Relaxed structures from a DFT study of interstitial Fe in Ga3AlAs4 (P-43m)

They can include metastable forms and reference structures, such as a clean host or a free molecule. Learned potentials proposed many of the starting structures, and made any amorphous part.

A periodic cell (Al6As24FeGa18, charge +2, atomic moments summing to 3.6 μB), relaxed in r2SCAN:
49
Lattice="-5.6712 -5.6712 5.6712 -5.6712 5.6712 5.6712 -5.6712 0 -11.3425" pbc="T T T"
As -7.088 1.388 -7.095
Ga -8.504 -2.751 -5.677
Al -5.668 0.003 -5.658
Ga -8.504 2.767 -5.674
As -9.938 -4.234 -4.24
As -7.067 -1.413 -4.241
As -9.92 1.389 -4.249
Ga -11.265 2.884 -2.886
Ga -11.414 -2.787 -2.787
Ga -8.482 -0.001 -2.834
Ga -2.841 -0.008 -2.827
Ga -5.573 2.773 -2.779
As -9.899 -1.435 -1.435
As -4.255 -1.413 -1.418
As -12.742 1.437 -1.437
As -7.083 1.422 -1.42
As -9.922 4.25 -1.39
Ga -8.485 -2.836 0.003
Fe -14.173 -0.001 -0.003
Al -11.263 -0.004 -0.004
Al -5.67 -0.005 -0.003
Al -0.079 -0.003 0.002
Ga -8.49 2.827 0.002
As -9.899 -4.262 1.398
As -12.733 -1.434 1.441
As -7.083 -1.414 1.412
As -1.439 -1.436 1.435
As -9.909 1.427 1.426
As -4.252 1.421 1.411
As -7.1 4.272 1.41
Ga -5.682 -2.831 2.827
Ga -8.495 -0.008 2.822
Ga -2.857 0.001 2.83
Ga -11.324 2.837 2.837
Ga -5.759 2.771 2.771
Ga -14.168 0.003 2.914
As -7.097 -4.243 4.238
As -4.271 -1.41 4.237
As -4.278 4.237 4.232
As -9.907 -1.398 4.258
As -12.735 1.431 4.258
As -7.106 1.411 4.269
Ga -8.515 -2.844 5.66
Al -11.339 -0.005 5.671
Al -5.672 0.004 5.658
Ga -8.522 2.838 5.66
As -7.089 -1.422 7.06
As -9.941 1.434 7.079
Ga -8.514 0.002 8.425

A periodic cell (Al6As24FeGa18, charge -1, atomic moments summing to 2.6 μB), relaxed in r2SCAN with forces of up to 0.12 eV/Å left:
49
Lattice="-5.6712 -5.6712 5.6712 -5.6712 5.6712 5.6712 -5.6712 0 -11.3425" pbc="T T T"
As -7.087 -1.402 -9.917
Ga -8.486 0.026 -8.508
As -7.06 1.433 -7.09
Ga -8.488 2.804 -5.661
Ga -8.458 -2.661 -5.623
Al -11.316 0.033 -5.647
Al -5.628 0.076 -5.64
As -12.731 -1.4 -4.256
As -10.029 -4.24 -4.232
As -7.045 -1.27 -4.208
As -9.908 1.434 -4.213
Ga -11.334 -2.767 -2.785
Ga -8.466 0.081 -2.771
Ga -11.312 2.883 -2.833
Ga -2.874 -0.025 -2.746
As -4.351 -1.497 -1.51
As -12.724 1.405 -1.481
As -15.566 -1.407 -1.397
As -9.867 -1.4 -1.396
As -7.035 1.467 -1.357
As -7.05 -4.223 -1.286
As -9.93 4.243 -1.35
Al -5.563 -0.014 -0.018
Al -0.021 0 -0.007
Ga -8.45 -2.779 0.069
Al -11.2 0.058 0.056
Ga -8.431 2.884 0.057
Fe -13.536 0.713 0.702
As -9.868 -4.21 1.444
As -12.728 -1.48 1.425
As -4.223 1.449 1.431
As -7.017 -1.366 1.459
As -9.768 1.431 1.456
As -7.046 4.311 1.471
Ga -12.056 2.099 2.101
Ga -5.643 -2.835 2.841
Ga -11.272 -2.827 2.892
Ga -8.41 0.027 2.895
Ga -5.652 2.85 2.852
Ga -14.153 0.033 3.013
As -4.255 -1.378 4.246
As -7.076 -4.238 4.252
As -9.874 -1.372 4.288
As -7.05 1.47 4.317
Ga -8.549 2.939 5.637
Ga -8.469 -2.827 5.683
Al -11.294 0.024 5.729
As -9.877 1.449 7.098
Ga -8.498 0.001 8.483

A periodic cell (Al6As24FeGa18, charge +1, atomic moments summing to 2.9 μB), relaxed in r2SCAN with forces of up to 0.12 eV/Å left:
49
Lattice="-5.6712 -5.6712 5.6712 -5.6712 5.6712 5.6712 -5.6712 0 -11.3425" pbc="T T T"
As -7.082 1.405 -7.101
Ga -8.485 -2.775 -5.699
Al -5.678 0.003 -5.661
Ga -8.498 2.78 -5.664
As -9.92 -4.253 -4.255
As -9.921 1.386 -4.259
As -7.078 -1.414 -4.241
Ga -11.27 2.883 -2.904
Ga -11.363 -2.804 -2.806
Ga -8.497 -0.004 -2.826
Ga -2.829 -0.012 -2.831
Ga -5.582 2.779 -2.785
As -12.722 1.481 -1.478
As -7.074 -4.235 -1.414
As -9.922 -1.41 -1.406
As -4.254 -1.416 -1.422
As -7.087 1.419 -1.413
As -9.929 4.255 -1.398
Ga -8.5 -2.827 0.002
Fe -14.134 -0.004 -0.003
Al -11.353 0.009 -0.003
Al -5.672 -0.01 -0.007
Al -0.059 -0.009 -0.015
Ga -8.507 2.829 0.002
As -9.9 -4.271 1.403
As -7.091 -1.41 1.416
As -1.437 -1.419 1.423
As -9.93 1.413 1.412
As -4.241 1.403 1.395
As -7.091 4.255 1.41
As -12.741 -1.476 1.472
Ga -5.683 -2.831 2.826
Ga -8.506 0.004 2.826
Ga -2.851 -0.001 2.838
Ga -11.327 2.835 2.831
Ga -5.704 2.779 2.776
Ga -14.154 -0.017 2.899
As -7.1 -4.239 4.243
As -4.274 -1.412 4.244
As -4.292 4.23 4.247
As -9.911 -1.398 4.266
As -7.096 1.419 4.257
Ga -8.507 -2.829 5.671
Al -11.347 0.001 5.672
Al -5.686 -0.002 5.664
Ga -8.518 2.836 5.665
As -7.092 -1.417 7.089
As -9.94 1.427 7.085
Ga -8.505 0.024 8.474

A periodic cell (Al6As24FeGa18, charge +3, atomic moments summing to 4.3 μB), relaxed in r2SCAN:
49
Lattice="-5.6712 -5.6712 5.6712 -5.6712 5.6712 5.6712 -5.6712 0 -11.3425" pbc="T T T"
As -7.094 -1.407 -9.914
As -7.137 1.397 -7.071
Ga -8.512 -2.844 -5.803
Al -5.62 0.058 -5.722
Ga -8.535 2.844 -5.676
As -7.084 -1.424 -4.259
As -9.951 1.425 -4.273
As -9.927 -4.255 -4.247
As -4.268 1.396 -4.211
Ga -11.349 2.847 -2.858
Ga -11.483 -2.836 -2.839
Fe -8.504 -2.826 -2.839
Ga -2.805 -0.007 -2.825
Ga -8.506 0.121 -2.838
As -12.744 1.396 -1.461
As -9.927 -1.426 -1.413
As -4.221 -1.4 -1.393
As -7.06 1.424 -1.399
As -9.943 4.22 -1.397
Al -5.657 -0.003 0.009
Al -11.39 0.056 0.048
Ga -8.478 2.843 0
Ga -8.498 -2.844 0.126
As -12.741 -1.452 1.396
As -7.061 -1.404 1.435
As -9.875 1.397 1.399
As -4.264 1.423 1.42
As -7.09 4.259 1.417
Ga -5.67 -2.858 2.833
Ga -14.177 -0.121 2.834
Ga -2.859 -0.004 2.814
Ga -11.199 2.837 2.837
Ga -5.67 2.838 2.834
Ga -11.335 -2.824 2.856
Ga -8.482 -0.004 2.856
As -9.917 -1.409 4.242
As -4.281 -1.404 4.235
As -12.756 1.416 4.248
As -7.075 1.424 4.249
As -7.095 -4.229 4.259
Al -5.737 5.624 5.612
Ga -8.533 -2.845 5.674
Al -11.275 -0.05 5.729
Al -5.684 -0.002 5.662
Ga -8.478 2.825 5.666
As -7.119 -1.401 7.064
As -9.916 1.441 7.081
Ga -8.534 -0.007 8.493
As -9.922 -1.41 9.923

A periodic cell (Al12As48FeGa36, charge +2, atomic moments summing to 3.6 μB), relaxed in r2SCAN with forces of up to 0.17 eV/Å left:
97
Lattice="5.6712 11.3425 5.6712 5.6712 5.6712 -11.3425 -5.6712 11.3425 -5.6712" pbc="T T T"
Fe 2.851 19.859 -14.161
As 1.397 15.566 -12.742
Ga 2.841 14.154 -11.342
Al -0.007 17.005 -11.341
Al 5.723 16.96 -11.289
Ga 2.832 19.857 -11.243
As 4.234 9.934 -9.94
As 1.414 12.755 -9.926
As -1.419 15.591 -9.929
As 4.238 15.592 -9.924
As 1.399 18.412 -9.91
As 4.268 21.285 -9.906
Ga 5.567 8.509 -8.487
Ga 2.82 11.342 -8.506
Ga 8.514 11.421 -8.497
Ga -0.001 14.179 -8.52
Ga 5.677 14.191 -8.499
Ga 2.841 17.016 -8.49
Ga 5.672 19.846 -8.49
Ga 2.83 22.689 -8.488
Ga 5.66 25.497 -8.515
As 4.23 7.061 -7.071
As 1.413 9.92 -7.09
As 7.047 9.943 -7.068
As -1.401 12.732 -7.112
As 4.246 12.767 -7.104
As 1.409 15.59 -7.087
As 7.088 15.604 -7.085
As 4.255 18.429 -7.082
As 1.416 21.268 -7.081
As 7.085 21.269 -7.086
As 4.253 24.098 -7.081
Ga -2.816 14.18 -5.777
Ga 2.823 8.508 -5.673
Al 0.002 11.333 -5.678
Ga 2.844 14.192 -5.672
Ga 8.504 14.193 -5.669
Al 5.671 17.017 -5.67
Al 0.046 17.083 -5.711
Ga 8.487 19.842 -5.674
Ga 2.84 19.855 -5.673
Al 5.669 22.683 -5.672
Al 5.63 11.411 -5.623
As 1.415 7.084 -4.257
As -1.4 9.896 -4.274
As 4.255 9.918 -4.261
As 1.433 12.741 -4.272
As -4.263 12.756 -4.262
As -1.398 15.611 -4.294
As 4.261 15.597 -4.255
As 7.082 18.428 -4.252
As 4.258 21.265 -4.26
As 7.103 12.771 -4.243
As 9.927 15.597 -4.243
As 1.427 18.442 -4.239
Ga 2.837 5.671 -2.852
Ga 2.83 22.676 -2.858
Ga 0.001 8.483 -2.83
Ga 5.672 8.521 -2.828
Ga -2.841 11.223 -2.841
Ga 2.852 11.345 -2.829
Ga 0.102 14.183 -2.838
Ga 5.67 14.184 -2.832
Ga 2.855 17.019 -2.842
Ga 8.486 17.006 -2.842
Ga 5.666 19.849 -2.84
Ga 0.003 19.864 -2.839
As 1.402 4.262 -1.438
As -1.417 7.073 -1.417
As 4.238 7.097 -1.425
As 1.416 9.922 -1.432
As -1.411 12.739 -1.412
As 4.26 12.758 -1.416
As 1.437 15.614 -1.403
As 7.083 15.593 -1.413
As -1.4 18.443 -1.4
As 4.261 18.428 -1.418
As 1.428 21.268 -1.415
Al -0.001 5.665 -0.002
Ga 2.842 8.521 0.005
Al 5.673 11.346 -0.001
Ga 2.852 14.175 0.001
Ga 8.503 14.178 -0.005
Al 0.005 17.015 0.004
Al 5.671 17.012 -0.003
Ga 2.827 19.826 -0.01
As 1.406 7.097 1.407
As 4.257 9.933 1.417
As 1.42 12.774 1.421
As 7.09 12.756 1.411
As 4.256 15.598 1.414
As 1.42 18.422 1.421
Ga 2.836 11.338 2.836
Ga 5.668 14.17 2.815
Ga 2.834 17.002 2.834
As 4.249 12.771 4.25
Al 5.632 11.307 5.631

A periodic cell (Al12As48FeGa36, atomic moments summing to 2.1 μB), relaxed in r2SCAN:
97
Lattice="5.6712 11.3425 5.6712 5.6712 5.6712 -11.3425 -5.6712 11.3425 -5.6712" pbc="T T T"
As 1.383 18.433 -15.597
Ga 2.809 16.994 -14.152
As 1.41 15.585 -12.751
As 4.252 24.107 -12.757
As 4.252 18.432 -12.727
Ga 2.837 8.509 -11.342
Al 0 11.346 -11.342
Al 5.67 11.348 -11.34
Ga 2.846 14.174 -11.336
Al 0 17.021 -11.341
Ga 2.828 19.863 -11.335
Al 5.665 22.692 -11.339
As 4.256 9.932 -9.929
As 1.416 12.76 -9.926
As 7.085 12.763 -9.924
As -1.414 15.599 -9.93
As 4.259 15.602 -9.925
As 1.415 18.435 -9.924
As 7.09 18.433 -9.92
As 4.254 21.276 -9.922
Ga 2.836 5.673 -8.506
Ga 5.667 8.519 -8.498
Ga -2.838 11.341 -8.503
Ga 2.841 11.347 -8.51
Ga 8.499 11.347 -8.499
Ga 0.004 14.184 -8.506
Ga 5.672 14.182 -8.504
Ga 2.839 17.019 -8.509
Ga 5.672 19.854 -8.505
Ga 2.835 22.69 -8.504
Ga 5.666 25.517 -8.514
As 4.255 7.088 -7.087
As 1.428 9.912 -7.106
As 7.082 9.935 -7.081
As -1.404 12.75 -7.092
As 4.254 12.764 -7.088
As 1.418 15.603 -7.09
As 7.087 15.599 -7.085
As 4.256 18.434 -7.089
As 9.921 18.431 -7.091
As 1.416 21.273 -7.087
As 7.088 21.272 -7.085
As 4.254 24.105 -7.086
Ga 2.834 2.839 -5.672
Al -0.001 5.674 -5.671
Ga -2.838 8.513 -5.676
Ga 2.838 8.505 -5.671
Al 0.024 11.318 -5.697
Al 5.666 11.35 -5.666
Ga -2.863 14.204 -5.69
Ga 2.831 14.184 -5.675
Ga 8.505 14.181 -5.668
Al 0.006 17.02 -5.678
Al 5.673 17.017 -5.675
Ga 2.836 19.853 -5.674
As 1.416 7.09 -4.254
As -1.404 9.923 -4.267
As 4.252 9.93 -4.254
As 1.419 12.747 -4.269
As 7.085 12.763 -4.252
As -1.415 15.629 -4.255
As 4.257 15.601 -4.26
As 9.925 15.6 -4.256
As 1.418 18.436 -4.257
As 7.09 18.43 -4.258
As 4.253 21.273 -4.258
Fe -1.426 12.773 -4.244
Ga -2.836 5.67 -2.836
Ga 2.846 5.678 -2.841
Ga 0.007 8.512 -2.831
Ga 5.671 8.513 -2.837
Ga 2.832 11.341 -2.83
Ga 0.021 14.203 -2.807
Ga 5.668 14.182 -2.836
Ga 2.842 17.02 -2.844
Ga 0.001 19.85 -2.836
Ga 5.667 19.845 -2.845
As 1.409 4.265 -1.43
As -1.415 7.089 -1.42
As 4.256 7.096 -1.417
As 1.417 9.927 -1.411
As 4.256 12.759 -1.417
As 1.428 15.61 -1.407
As 7.085 15.601 -1.416
As 4.254 18.432 -1.416
As 1.414 21.271 -1.417
Ga 2.838 8.508 0.006
Al 0.009 11.342 0.005
Al 5.673 11.344 0
Ga 2.841 14.173 0.005
As 4.259 9.928 1.416
As 7.089 12.759 1.415
As 4.256 15.599 1.415
As 1.42 18.431 1.414
Ga 2.835 11.339 2.835
Ga 5.668 14.171 2.831
Al 5.666 11.34 5.664

A periodic cell (Al12As48FeGa36, charge +1, atomic moments summing to 2.9 μB), relaxed in r2SCAN:
97
Lattice="5.6712 11.3425 5.6712 5.6712 5.6712 -11.3425 -5.6712 11.3425 -5.6712" pbc="T T T"
As 1.428 18.414 -15.572
Ga 2.723 16.888 -14.074
As 4.249 24.107 -12.75
As 1.344 15.52 -12.684
Al 5.657 11.354 -11.327
Ga 2.849 14.147 -11.307
Al -0.026 17.025 -11.313
Ga 2.824 19.862 -11.349
Al 5.657 22.698 -11.327
As 4.254 9.919 -9.926
As 1.41 12.739 -9.91
As 7.08 12.765 -9.92
As -1.434 15.59 -9.918
As 4.255 15.606 -9.93
As 1.42 18.431 -9.927
As 7.075 18.426 -9.926
As 4.254 21.263 -9.926
As 7.091 24.104 -9.92
Ga 2.829 5.671 -8.502
Ga 5.674 8.519 -8.492
Ga 2.844 11.336 -8.499
Ga 8.486 11.361 -8.484
Ga 0.011 14.191 -8.509
Ga 5.669 14.188 -8.502
Ga 2.844 17.022 -8.509
Ga 8.499 17.009 -8.505
Ga 5.669 19.848 -8.501
Ga 2.823 22.668 -8.506
Ga 8.503 22.676 -8.505
Ga 5.636 25.49 -8.517
As 4.256 7.084 -7.089
As 1.431 9.893 -7.102
As 7.076 9.94 -7.077
As -1.414 12.748 -7.1
As 4.253 12.763 -7.086
As 1.419 15.606 -7.093
As 7.084 15.599 -7.083
As 4.254 18.432 -7.082
As 9.919 18.423 -7.077
As 1.406 21.262 -7.084
As 7.085 21.267 -7.084
As 4.237 24.082 -7.085
Al -0.004 5.668 -5.667
Ga 2.843 8.496 -5.662
Al 0.043 11.315 -5.713
Al 5.664 11.355 -5.658
Ga -2.865 14.238 -5.728
Ga 2.839 14.195 -5.683
Ga 8.502 14.185 -5.664
Al 0.013 17.025 -5.685
Al 5.668 17.011 -5.671
Ga 2.831 19.849 -5.673
Ga 8.499 19.846 -5.667
Al 5.666 22.679 -5.671
As 1.408 7.089 -4.251
As 4.252 9.926 -4.254
As 1.428 12.755 -4.258
As -1.423 15.639 -4.253
As 1.415 18.432 -4.252
As 7.083 18.424 -4.255
As 4.251 21.266 -4.256
As -1.43 9.944 -4.24
Fe -1.464 12.769 -4.192
As 7.09 12.761 -4.249
As 4.254 15.597 -4.249
As 9.925 15.604 -4.249
Ga 2.835 5.679 -2.833
Ga 0.011 8.513 -2.82
Ga 5.671 8.507 -2.838
Ga 2.843 11.328 -2.819
Ga 5.673 14.177 -2.834
Ga 0.066 14.258 -2.81
Ga 2.844 17.026 -2.841
Ga -0.011 19.842 -2.84
Ga 5.66 19.838 -2.846
Ga 2.816 22.664 -2.843
As 1.377 4.272 -1.435
As -1.422 7.088 -1.421
As 4.253 7.09 -1.417
As 1.426 9.919 -1.406
As -1.441 12.747 -1.442
As 4.255 12.76 -1.416
As 1.443 15.624 -1.377
As 7.082 15.599 -1.413
As 4.253 18.435 -1.406
As 1.403 21.261 -1.422
Ga 2.843 8.501 0.014
Al 0.003 11.337 -0.014
Al 5.667 11.338 0
Ga 2.843 14.158 0.019
Ga 8.498 14.172 -0.005
Ga 2.821 19.857 -0.009
Al 0.003 22.675 -0.003
As 4.253 9.929 1.42
As 7.084 12.754 1.416
As 4.254 15.594 1.42
Ga 5.654 14.153 2.83

A periodic cell (Al12As48FeGa36, charge +2, atomic moments summing to 3.6 μB), relaxed in r2SCAN with forces of up to 0.14 eV/Å left:
97
Lattice="5.6712 11.3425 5.6712 5.6712 5.6712 -11.3425 -5.6712 11.3425 -5.6712" pbc="T T T"
As 1.402 18.417 -15.583
Ga -0.003 14.181 -14.18
Ga 2.833 22.695 -14.087
As 1.414 15.598 -12.762
As 4.243 18.435 -12.766
Al 5.593 11.353 -11.352
Al -0.001 17.015 -11.358
Ga 2.816 14.178 -11.34
Ga 2.851 19.856 -11.33
Al 5.679 22.687 -11.329
As 4.242 15.615 -9.95
As 4.245 9.922 -9.92
As 1.41 12.755 -9.931
As 7.065 12.77 -9.891
As -1.405 15.586 -9.938
As 1.428 18.411 -9.935
As 7.087 18.435 -9.924
As 4.263 21.272 -9.921
As 7.088 24.107 -9.92
Ga 0.09 19.928 -8.578
Ga 5.664 8.507 -8.507
Ga 2.821 11.344 -8.51
Ga 0.004 14.174 -8.514
Ga 2.848 17.022 -8.494
Ga 5.675 19.853 -8.503
Ga 2.846 22.693 -8.512
Ga 8.491 22.682 -8.507
Ga 5.588 14.249 -8.449
As 4.255 7.086 -7.094
As 1.413 9.926 -7.091
As 7.078 9.907 -7.075
As -1.401 12.742 -7.108
As 4.249 12.739 -7.081
As 1.428 15.582 -7.101
As 7.1 15.597 -7.087
As 4.265 18.431 -7.086
As 9.911 18.426 -7.068
As 1.432 21.285 -7.067
As 7.083 21.273 -7.085
As 4.255 24.105 -7.09
Ga 2.838 8.506 -5.691
Al 0.003 11.332 -5.671
Al 5.683 11.345 -5.661
Ga -2.835 14.084 -5.679
Ga 2.847 14.181 -5.665
Ga 8.508 14.18 -5.655
Al 0.086 17.017 -5.674
Al 5.674 17.014 -5.669
Ga 2.853 19.848 -5.671
Ga 8.487 19.854 -5.669
Al 5.665 22.686 -5.676
As 1.403 7.106 -4.267
As -1.419 9.926 -4.262
As 4.24 9.929 -4.261
As 1.426 12.752 -4.268
As 4.26 15.597 -4.257
As 9.926 15.602 -4.253
As 7.086 18.428 -4.255
As 4.26 21.269 -4.258
As 7.089 12.76 -4.25
As -1.409 15.586 -4.248
As 1.434 18.442 -4.24
Ga 2.834 5.676 -2.921
Ga -0.01 8.515 -2.842
Ga -2.834 11.33 -2.838
Ga 2.847 11.354 -2.829
Ga 0.064 14.139 -2.789
Ga 5.675 14.182 -2.838
Ga 2.856 17.012 -2.832
Ga 8.506 17.015 -2.842
Ga 5.671 19.848 -2.84
Ga 0.011 19.851 -2.828
Ga 2.836 22.665 -2.838
As 1.396 4.222 -1.429
As -1.433 7.106 -1.433
As 4.294 7.107 -1.436
As 1.404 9.937 -1.431
As 4.261 12.766 -1.416
As 1.43 15.612 -1.407
As 7.089 15.601 -1.423
As -1.4 18.446 -1.4
As 4.259 18.436 -1.416
As 1.421 21.265 -1.411
Fe 2.824 5.696 -0.028
Ga 2.834 8.586 -0.002
Al 0.004 11.361 -0.002
Al 5.67 11.357 0.002
Ga 2.837 14.17 0
Ga 8.503 14.181 -0.018
Al 5.676 17.013 -0.017
Ga 2.836 19.842 0.001
Al 0 22.673 -0.003
As 4.269 9.932 1.428
As 7.106 12.763 1.419
As 4.244 15.619 1.402
Ga 2.831 11.348 2.83
Ga 5.586 14.119 2.769

A periodic cell (Al6As24FeGa18, charge +2, atomic moments summing to 3.7 μB), relaxed in r2SCAN with forces of up to 0.15 eV/Å left:
49
Lattice="-5.6712 -5.6712 5.6712 -5.6712 5.6712 5.6712 -5.6712 0 -11.3425" pbc="T T T"
Ga -8.482 -0.062 -8.497
As -7.094 1.394 -7.086
Ga -8.523 -2.871 -5.68
Al -11.312 -0.001 -5.677
Al -5.699 -0.045 -5.668
Ga -8.531 2.797 -5.689
As -9.951 -4.271 -4.269
As -7.106 -1.458 -4.268
As -12.69 -1.371 -4.178
As -9.913 1.402 -4.238
As -4.261 1.401 -4.245
As -12.752 4.209 -4.239
Ga -2.799 -0.176 -2.935
Ga -8.507 -0.056 -2.859
Ga -5.794 2.888 -2.921
Ga -11.32 -2.878 -2.807
Ga -14.198 -0.004 -2.807
Ga -11.339 2.798 -2.821
Fe -4.081 1.472 -1.481
As -4.263 -1.468 -1.419
As -9.912 -1.439 -1.403
As -12.766 1.4 -1.411
As -7.073 1.383 -1.43
As -9.929 4.231 -1.412
Ga -8.489 -2.853 -0.011
Al -5.69 -0.065 0.033
Al -11.332 -0.008 -0.017
Ga -8.531 2.795 -0.013
As -7.103 -1.453 1.429
As -12.821 -1.384 1.361
As -9.928 1.387 1.422
As -4.238 1.389 1.422
As -7.037 4.168 1.361
Ga -5.671 -2.851 2.819
Ga -14.22 -0.01 2.837
Ga -8.495 -0.017 2.82
Ga -11.38 2.799 2.806
Ga -5.676 2.799 2.864
As -9.919 -1.458 4.24
As -12.769 1.381 4.244
As -7.129 -4.269 4.257
As -4.267 -1.449 4.252
As -7.097 1.381 4.263
As -4.272 4.237 4.251
Al -11.343 -0.01 5.661
Ga -8.486 2.803 5.699
Al -5.696 5.626 5.689
Ga -8.432 -2.739 5.825
As -9.931 1.386 7.087

A periodic cell (Al6As24FeGa18, charge +2, atomic moments summing to 3.7 μB), relaxed in r2SCAN with forces of up to 0.29 eV/Å left:
49
Lattice="-5.6712 -5.6712 5.6712 -5.6712 5.6712 5.6712 -5.6712 0 -11.3425" pbc="T T T"
As -7.086 1.4 -7.066
Al -5.577 -0.148 -5.778
Ga -8.61 2.941 -5.758
Ga -8.532 -2.858 -5.715
Fe -6.987 1.375 -4.368
As -9.924 -4.272 -4.274
As -7.065 -1.459 -4.288
As -12.741 -1.434 -4.261
As -9.9 1.404 -4.291
As -4.269 1.402 -4.279
As -12.744 4.248 -4.265
Ga -11.321 -2.841 -2.855
Ga -2.831 -0.049 -2.851
Ga -11.355 2.807 -2.863
Ga -8.527 -0.088 -2.818
As -7.047 1.403 -1.455
As -9.852 4.182 -1.51
As -9.931 -1.447 -1.41
As -4.225 -1.443 -1.428
As -12.758 1.398 -1.434
Ga -8.476 -2.844 -0.031
Al -11.317 0.014 -0.028
Al -5.628 -0.037 -0.019
Al -0.026 0.011 -0.019
Ga -8.488 2.814 -0.014
As -12.736 -1.431 1.382
As -7.074 -1.432 1.391
As -9.898 1.398 1.402
As -4.237 1.404 1.407
As -7.077 4.24 1.379
Ga -5.668 -2.866 2.8
Ga -14.159 0.006 2.799
Ga -8.457 -0.001 2.809
Ga -2.853 -0.05 2.834
Ga -11.291 2.819 2.836
Ga -5.679 2.804 2.801
Ga -11.25 -2.747 2.908
As -7.101 -4.26 4.213
As -4.267 -1.454 4.229
As -12.744 1.404 4.22
As -7.065 1.411 4.25
As -9.854 -1.376 4.285
Al -5.659 -0.038 5.635
Ga -8.48 -2.866 5.669
Al -11.339 0.007 5.662
Ga -8.483 2.822 5.661
As -9.908 1.414 7.062
Ga -8.485 0.001 8.46
As -9.975 -1.368 9.847

A periodic cell (Al6As24FeGa18, atomic moments summing to 2 μB), relaxed in r2SCAN:
49
Lattice="-5.6712 -5.6712 5.6712 -5.6712 5.6712 5.6712 -5.6712 0 -11.3425" pbc="T T T"
Ga -8.469 -0.013 -8.502
As -9.887 -1.412 -7.07
As -7.05 1.398 -7.081
As -9.885 4.223 -7.064
Ga -8.491 -2.847 -5.666
Al -11.309 -0.009 -5.652
Al -5.645 -0.036 -5.675
Ga -8.472 2.799 -5.651
As -9.882 -4.28 -4.253
As -12.719 -1.451 -4.261
As -7.08 -1.433 -4.268
As -4.232 1.374 -4.262
As -9.888 1.393 -4.229
As -12.711 4.249 -4.241
Ga -11.319 -2.877 -2.854
Ga -2.737 0.023 -2.862
Ga -14.065 -0.065 -2.757
Ga -8.468 -0.024 -2.818
Ga -11.293 2.825 -2.831
Ga -5.647 2.785 -2.84
As -4.223 -1.415 -1.521
As -9.927 -1.438 -1.448
As -12.709 1.423 -1.39
As -7.039 1.37 -1.398
As -9.883 4.229 -1.404
Ga -8.547 -2.852 -0.017
Al -16.971 -0.013 0.004
Al -11.313 -0.038 0.007
Al -5.615 -0.049 0.037
Ga -8.476 2.783 -0.002
Fe -5.226 -2.548 0.437
As -12.727 -1.448 1.425
As -7.182 -1.416 1.408
As -9.898 1.372 1.414
As -4.214 1.401 1.427
As -7.062 4.205 1.409
Ga -14.133 -0.021 2.85
Ga -11.317 2.82 2.777
Ga -5.625 2.822 2.838
Ga -5.61 -2.814 2.853
Ga -8.495 0.025 2.909
As -9.907 -1.463 4.245
As -7.03 -4.249 4.258
As -12.702 1.426 4.28
As -7.043 1.426 4.28
Ga -8.481 -2.855 5.672
Al -11.314 -0.063 5.67
Ga -8.463 2.852 5.701
As -9.855 1.242 7.126

A periodic cell (Al6As24FeGa18, atomic moments summing to 2 μB), relaxed in r2SCAN with forces of up to 0.18 eV/Å left:
49
Lattice="-5.6712 -5.6712 5.6712 -5.6712 5.6712 5.6712 -5.6712 0 -11.3425" pbc="T T T"
Al -5.679 0.016 -11.312
Ga -8.522 0.02 -8.442
As -7.078 1.432 -7.066
Ga -8.522 -2.848 -5.676
Al -5.684 -0.002 -5.639
Ga -8.472 2.831 -5.614
Fe -10.897 3.212 -5.163
As -7.094 -1.45 -4.253
As -9.916 -4.255 -4.234
As -9.878 1.232 -4.243
As -4.259 1.398 -4.22
Ga -11.325 -2.836 -2.829
Ga -8.437 -0.056 -2.751
Ga -14.127 0.025 -2.842
Ga -2.844 -0.019 -2.804
Ga -11.272 2.854 -2.812
As -9.925 -1.435 -1.387
As -4.303 -1.432 -1.433
As -12.727 1.436 -1.422
As -7.073 1.429 -1.388
As -9.912 4.261 -1.354
Ga -8.52 -2.866 0.025
Al -11.336 0 0.009
Al -5.682 -0.019 0.018
Ga -8.516 2.82 0.032
As -12.734 -1.416 1.441
As -7.097 -1.441 1.421
As -1.547 -1.389 1.373
As -9.929 1.401 1.436
As -4.264 1.388 1.432
As -7.116 4.249 1.427
Ga -5.687 -2.872 2.822
Ga -14.191 -0.03 2.85
Ga -8.509 -0.027 2.849
Ga -11.37 2.801 2.833
Ga -5.695 2.82 2.809
Ga -11.322 -2.832 2.856
As -4.273 -1.456 4.237
As -7.091 -4.268 4.268
As -9.925 -1.429 4.285
As -12.778 1.398 4.268
As -7.086 1.409 4.271
Ga -8.581 2.815 5.645
Ga -8.521 -2.87 5.686
Al -5.691 -0.067 5.66
Al -11.365 -0.024 5.678
As -7.102 -1.453 7.097
As -9.939 1.382 7.085
As -9.946 -1.403 9.857

A periodic cell (Al6As24FeGa18, atomic moments summing to 2 μB), relaxed in r2SCAN:
49
Lattice="-5.6712 -5.6712 5.6712 -5.6712 5.6712 5.6712 -5.6712 0 -11.3425" pbc="T T T"
As -7.094 1.396 -7.133
Ga -8.506 -2.843 -5.75
Al -5.614 0.048 -5.722
Ga -8.498 2.813 -5.712
As -7.059 -1.401 -4.4
As -9.912 -4.244 -4.279
As -9.905 1.403 -4.271
As -12.735 4.255 -4.274
Ga -11.4 -2.844 -2.89
Ga -2.812 0.01 -2.857
Ga -11.334 2.818 -2.866
Ga -5.62 -2.789 -2.834
Ga -8.473 0.038 -2.826
Fe -8.041 -2.372 -2.401
As -12.759 1.4 -1.462
As -10.051 -1.41 -1.432
As -4.209 -1.4 -1.423
As -7.068 1.451 -1.427
As -9.927 4.236 -1.444
Ga -8.467 -2.795 0.008
Al -11.355 0.048 0.018
Al -5.669 -0.003 -0.034
Ga -8.489 2.858 -0.013
As -9.891 -4.232 1.397
As -12.761 -1.43 1.371
As -7.073 -1.39 1.419
As -9.905 1.441 1.409
As -4.242 1.408 1.386
As -7.069 4.262 1.405
Ga -11.337 -2.821 2.799
Ga -5.668 -2.824 2.811
Ga -14.189 -0.052 2.791
Ga -8.497 0.018 2.832
Ga -2.834 -0.018 2.8
Ga -5.655 2.824 2.806
As -7.072 -4.247 4.224
As -9.915 -1.419 4.22
As -4.261 -1.414 4.218
As -12.732 1.304 4.229
As -7.067 1.425 4.243
Ga -8.511 -2.849 5.628
Al -11.29 -0.012 5.682
Al -5.657 -0.003 5.652
Ga -8.473 2.841 5.659
As -7.106 -1.417 7.03
As -9.907 1.435 7.074
Ga -8.505 -0.019 8.475
As -9.919 -1.428 9.898
Al -11.331 -0.001 11.309
